r²SCAN+rVV10 predicts that a free-standing (100) film of 6 cation layers cut from polar orthorhombic (Pca21) HfO2 (polar axis c, with 2 H2O taken up on each face per 25 Å² cell) (remark: this method missed its lab check; the bare film is only metastable) has a ΔE per adsorbed H2O with respect to the clean film (negative when adsorption is favored) of -1.606 eV.

HSE06 on r²SCAN+rVV10 geometries gives a polar o-phase (Pca21) ZrO2 (010) film with 6 layers of metal ions and vacuum on both sides (polar axis: c, adsorbate: O as peroxide, atoms added per face per cell: 1, cell area: 27 Å²) (remark: not checked against measurements; the bare film is only metastable) an energy of the peroxide-bearing film minus that of the bare film and the O2 consumed, per added O of 0.256 eV and an ionization energy shift with respect to the bare film (referenced to the bulk band edge, average of both faces) of 0.04 eV.

one-shot HSE06 on r²SCAN+rVV10 orbitals and geometries predicts that a polar o-phase (Pca21) Hf0.5Zr0.5O2 (001) film with 6 layers of metal ions and vacuum on both sides (polar axis along c, alternating Hf/Zr layers, 1 F⁻ added to the positive face and 1 F substituted for O on the negative face per 1×2 cell (53 Å²)) (remark: not checked against measurements; includes the effect of the field from its faces' net charge; rough, as the bare film leaves this phase) has an energy of reaction of HF with the clean slab to give surface charges and H2O, per charge pair (negative if downhill) of -0.063 eV.